Simulation summary

Task: estimate the RPBE//rev-vdW-DF2 result for C6H6* dissociation to cyclo[CCHCHCHCHCH]* and H* over Mo(111).
Answer: energy barrier for the surface reaction from the adsorbed initial state 1.01 eV and ETS relative to the gas-phase reactant 0.58 eV

Q: What does optB88-vdW//rev-vdW-DF2 give for the elementary step Al(CH3CH(CH2)CH3)(ads) → Al(ads) + CH3CH(CH2)CH3(ads) on the mixed Al/Ni-terminated NiAl(110) surface (remark: the same calculation in rev-vdW-DF2 missed its lab check; the saddle has no imaginary mode on a rigid slab)?
A: The energy barrier for the surface reaction from the adsorbed initial state is 1.51 eV.

Q: What does RPBE//rev-vdW-DF2 give for the reaction N2* → 2 N* on Si-terminated MnP-type RhSi(011) (axes b < a < c) (remark: a much lower path may exist)?
A: The energy barrier for the surface reaction from the adsorbed initial state is 3.56 eV and the ETS relative to the gas-phase reactant is 3.61 eV.

Task: estimate the r²SCAN+rVV10//rev-vdW-DF2 result for the bond-breaking step that turns adsorbed CH3 into adsorbed CH2 plus hydrogen adatom on Co/Si-terminated CoSi(100) (remark: the same calculation in rev-vdW-DF2 missed its lab check; the slab's lower magnetic state isn't used).
Answer: energy barrier for the surface reaction from the adsorbed initial state 0.57 eV

Q: What does RPBE//rev-vdW-DF2 give for the reaction CH3Cl* → CH3* + Cl* on Si-terminated C49-TiSi2(021) (axes a < c < b)?
A: The energy barrier for the surface reaction from the adsorbed initial state is 0.68 eV and the ETS relative to the gas-phase reactant is 0.75 eV.

Q: What does RPBE//rev-vdW-DF2 give for the reaction SiHCl3* → SiCl3* + H* on Si-terminated tetragonal MoSi2(112) precovered with 16.9 F per nm² (1.24 nm² cell) (remark: the surface itself rearranges; the layer rearranges into a higher form than its reference, and a lower one may exist; may include a further rebuilding of the surface; further bonds break past the saddle; the reactant is unbound in this method, so this means little)?
A: The energy barrier for the surface reaction from the adsorbed initial state is 4.16 eV.

Task: estimate the RPBE//rev-vdW-DF2 result for NHN(a) → NH(a) + N(a) on the Cu(111) facet.
Answer: energy barrier for the surface reaction from the adsorbed initial state 1.55 eV

Q: What does rev-vdW-DF2 give for the reaction Ru(acac)2(CO)2* → Ru(acac)2(CO)* + CO* on Ru(0001) (acac: acetylacetonate) (remark: this method missed its lab check)?
A: The energy barrier for the surface reaction from the adsorbed initial state is 0.10 eV and the ETS relative to the gas-phase reactant is -2.78 eV.

Q: What does RPBE//rev-vdW-DF2 give for CHCO(ads) → CHC(ads) + O(ads) on Rh(111) at a CH3C precoverage of 6.0 nm⁻² (periodic surface cell of 1.01 square nanometres)?
A: The energy barrier for the surface reaction from the adsorbed initial state is 2.64 eV, the reverse barrier referenced to the products adsorbed separately is 1.50 eV and the ΔΔE_TS (covered − clean, each vs. gas phase) is 0.90 eV.

Task: estimate the r²SCAN+rVV10//rev-vdW-DF2 result for cyclo[C(CHCH3)CHCHCHCH]* → cyclo[C(CHCH2)CHCHCHCH]* + H* on Al/Co-terminated CoAl(110) (remark: the same calculation in rev-vdW-DF2 missed its lab check; the slab's lower magnetic state isn't used).
Answer: energy barrier for the surface reaction from the adsorbed initial state 0.18 eV and ETS relative to the gas-phase reactant -2.64 eV

Task: estimate the RPBE//rev-vdW-DF2 result for the elementary step CH2CH* + * → CH2C* + H* on NbSi2(10-12) with Si termination (remark: the barrier may be far too high, as the path may not begin at the reactant's lowest pose).
Answer: energy barrier for the surface reaction from the adsorbed initial state 0.95 eV

Task: estimate the RPBE//rev-vdW-DF2 result for COOH* → CO2* + H* on Ru/Si-terminated RuSi(110) with the CsCl structure.
Answer: energy barrier for the surface reaction from the adsorbed initial state 1.17 eV

Q: What does optB88-vdW//rev-vdW-DF2 give for the reaction Cu(dmap)2* → Cu(CH3N(CH3)CH2CH(CH2)O)(dmap)* + H* on Al-terminated θ-CuAl2(001) precovered with 1.6 dmap per nm² (1.83 nm² cell, dmap: 1-dimethylamino-2-propoxide) (remark: the same calculation in rev-vdW-DF2 missed its lab check on clean surfaces' barriers; the layer rearranges into a higher form than its reference, and a lower one may exist; the surface itself rearranges; a lower path, on which other bonds change too, may exist)?
A: The energy barrier for the surface reaction from the adsorbed initial state is 2.49 eV.

Q: What does RPBE//rev-vdW-DF2 give for the reaction Ni(Me-amd)* → Ni(CH3NC(CH2)NCH3)* + H* on Si-terminated NiSi2(111) (Me-amd: N,N'-dimethylacetamidinate)?
A: The energy barrier for the surface reaction from the adsorbed initial state is 1.75 eV.

Q: What does rev-vdW-DF2 give for the reaction Si2* → 2 Si* on Ni-terminated δ-Ni2Si(100) (axes b < a < c) (remark: this method missed its lab check; the saddle has no imaginary mode on a rigid slab)?
A: The energy barrier for the surface reaction from the adsorbed initial state is 0.37 eV.

Task: estimate the optB88-vdW//rev-vdW-DF2 result for CH2CH(a) → CH2C(a) + H(a) on the Co(0001) facet (remark: the same calculation in rev-vdW-DF2 missed its lab check).
Answer: energy barrier for the surface reaction from the adsorbed initial state 0.26 eV